Calculated properties

At the optB86b-vdW level, rock-salt GaTe (Fm-3m) (remark: doubtful) shows an average DOS within approximately ±0.4 eV of the Fermi level of 0.472 states/eV per atom. According to SG4, Sn substituting for Si (next to 2 Co, 2 Ni and 6 Si) in RuCo2Ni2Si10 (I4/mmm) (10% Sn) has an average DOS within approximately ±0.4 eV of the Fermi level of 0.315 states/eV per atom. At the HISS level, Ga substituting for Zn (site 3 of 3) in YZn12 (C2/m) (1 in 24) shows an average DOS within approximately ±0.4 eV of the Fermi level of 0.177 states/eV per atom. According to PBEsol, a neutral Pt_Ga center (site 2 of 3) in Ga4Zn3PtCa2 (P-4m2) (simulation box of 30 atoms) has an average DOS within approximately ±0.4 eV of the Fermi level of 0.440 states/eV per atom. According to PBEsol, a neutral Pt_Ru center (6-fold site) in Pt2Ru3La8 (P-1) (simulation box of 26 atoms) has an average DOS within approximately ±0.4 eV of the Fermi level of 0.746 states/eV per atom. According to HSE06, a Pt_Ru center in ZnRuZr2 (P4/mmm) (1 out of 8) has an average DOS within approximately ±0.4 eV of the Fermi level of 0.399 states/eV per atom. According to PBEsol, Au substituting for Zn in Zr5ZnSn3 (P63/mcm) (1 in 4) has an average DOS within approximately ±0.4 eV of the Fermi level of 0.724 states/eV per atom. According to HSEsol, PtIn2 (Fm-3m) has an average DOS within approximately ±0.4 eV of the Fermi level of 0.320 states/eV per atom. At the HSE06 level, a Zn_Sn center (site 3 of 3) in Sn6InAu5 (P-3m1) (1 out of 18) shows an average DOS within approximately ±0.4 eV of the Fermi level of 0.308 states/eV per atom. According to HISS, LaRhNiGa2 (P4/nmm) has an average DOS within approximately ±0.4 eV of the Fermi level of 0.397 states/eV per atom. At the r2SCAN level, Fe7B3 (P63mc) shows an average DOS within approximately ±0.4 eV of the Fermi level of 0.525 states/eV per atom, a spin polarization near the Fermi level of -34.44 % and a largest local magnetic moment (spin contribution) of 2.367 Bohr magnetons. At the PBEsol level, RhV3Nb2 (P63/mmc) shows an average DOS within approximately ±0.4 eV of the Fermi level of 1.059 states/eV per atom. According to r2SCAN, Ir2AgPt3Ni2Al8 (Amm2) has an average DOS within approximately ±0.4 eV of the Fermi level of 0.317 states/eV per atom and a mixing energy relative to IrPt2NiAl4 and IrAg2NiAl4 in the I4mm structure of 14.99 meV atom⁻¹. According to r2SCAN, a Ge_Sb center in AlHf4C2Sb (P-6m2) (1 out of 4) has an average DOS within approximately ±0.4 eV of the Fermi level of 0.341 states/eV per atom. At the r2SCAN level, WAl5 (P6322) shows an average DOS within approximately ±0.4 eV of the Fermi level of 0.173 states/eV per atom. According to HSE06, a neutral V_Sb center (6-fold site) in Pd6BaSb4 (P-6m2) (simulation box of 33 atoms) has an average DOS within approximately ±0.4 eV of the Fermi level of 0.383 states/eV per atom. According to TM, an Au_Pd center (12-fold site) in AgPd5Si (P4/mmm) (1 out of 20) has an average DOS within approximately ±0.4 eV of the Fermi level of 0.505 states/eV per atom. At the PBEsol level, an O_N center (3-fold site) in a sheet of W2N3 (1 out of 21) shows an average DOS within approximately ±0.4 eV of the Fermi level of 0.353 states/eV per atom. At the r2SCAN level, a neutral V_Ti center in AlCoTi (Cmcm) (simulation box of 36 atoms) shows an average DOS within approximately ±0.4 eV of the Fermi level of 0.750 states/eV per atom. According to HSE12s, PdZr2Ge2 (P4/mbm) has an average DOS within approximately ±0.4 eV of the Fermi level of 0.347 states/eV per atom. According to HSE06, a neutral K vacancy (site 2 of 2) in K3TiNb2O9 (P-3m1) (30-atom cell) has an average DOS within approximately ±0.4 eV of the Fermi level of 0.380 states/eV per atom. According to optB86b-vdW, Ru3RhAl8 (C2/m) has an average DOS within approximately ±0.4 eV of the Fermi level of 0.337 states/eV per atom. According to HSE12s, a Nb_W center in WTa2 (C2/m) (1 out of 12) has an average DOS within approximately ±0.4 eV of the Fermi level of 0.847 states/eV per atom. At the PBEsol level, PdZrAs (P31m) (remark: doubtful: the average over energy may be far from the value at the Fermi level itself, and can even change the other way) shows an average DOS within approximately ±0.4 eV of the Fermi level of 0.586 states/eV per atom. According to OFR2, Ca2Ru2O7 (I41/amd) has an average DOS within approximately ±0.4 eV of the Fermi level of 0.678 states/eV per atom. At the r2SCAN level, Bi4ScYbO8I2 (I4/mmm) shows an average DOS within approximately ±0.4 eV of the Fermi level of 0.335 states/eV per atom and a mixing energy relative to YbBi2O4I and ScBi2O4I in the P4/mmm structure of -11.01 meV atom⁻¹. According to N12, TaMoS2Se2 (P2/m) has an average DOS within approximately ±0.4 eV of the Fermi level of 0.519 states/eV per atom. According to PBEsol, Zn substituting for Co in PtCoO2 (R-3m) (1 in 7) has an average DOS within approximately ±0.4 eV of the Fermi level of 0.601 states/eV per atom. According to MS0, an As_Sb center in A15 V3Sb (1 out of 8) has an average DOS within approximately ±0.4 eV of the Fermi level of 0.617 states/eV per atom. According to r2SCAN, Ta2Nb7 (C2/m) has an average DOS within approximately ±0.4 eV of the Fermi level of 1.340 states/eV per atom. At the PBEsol level, an As_Ni center in CuAu-type PtNi (25% As doping) shows an average DOS within approximately ±0.4 eV of the Fermi level of 1.159 states/eV per atom, a spin polarization near the Fermi level of -28.91 %, a net spin magnetic moment per cell of 2.367 Bohr magnetons and a largest local magnetic moment (spin contribution) of 0.623 Bohr magnetons. According to optB88-vdW, a neutral V_C center (site 4 of 5) in WNb3HfC5 (R3m) (simulation box of 40 atoms) has an average DOS within approximately ±0.4 eV of the Fermi level of 0.339 states/eV per atom.